DFT results

DFT-HSE06 gives a neutral Ga antisite on the N site (next to 2 Al and 2 Ga) in Al2GaN3 (I-4m2, No. 119) (54-atom cell, chemical potentials of the pure elements) (remark: doubtful: it includes the strain energy of another functional's geometry) a ΔE_f of 9.59 eV.
DFT-HSE06 predicts that In4Ti2Ca (I4/mmm, No. 139) has a Debye temperature derived from elastic moduli of 303.7 K.
DFT-r2SCAN predicts that In3CuPd4 (P4/mmm, No. 123) has a DOS within ~0.4 eV of E_F of 0.325 states/eV per atom.
DFT-r2SCAN predicts that the (010) surface of Al2Si2O7 (C2/m) (12.2 Å film) has a surface formation energy of 1.34 J m-2.
DFT-r2SCAN predicts that S on the O site in Al2ZnO4 spinel (Fd-3m, No. 227) (1 of 16 replaced) has an a of 8.203 angstrom, an average of the 4 shortest interatomic distances from the doping site of 2.222 angstrom and a relative variation of the volume per atom of 4.667 %.
DFT-r2SCAN predicts that the (11-20) surface of Hf4SnC2Se (P-6m2) (6.7 Å film) has an average nearest-neighbor distance ⟨d_NN⟩ of 2.353 angstrom, a film thickness measured between the outermost atomic centers of 5.933 angstrom and a minimum nearest-neighbour distance of 2.157 angstrom.
DFT-HSE06 predicts that the IrPTe (0 1 0) surface (Pmn21, No. 31) (thickness t = 9.8 Å) (remark: doubtful) has an E_vac − E_F of 4.87 eV.
r2SCAN+D4 predicts that P on the O site (2-fold site) in BaO8Cl2 (Fddd, No. 70) (1 of 32 replaced) has a ΔE_sub of 4.74 eV.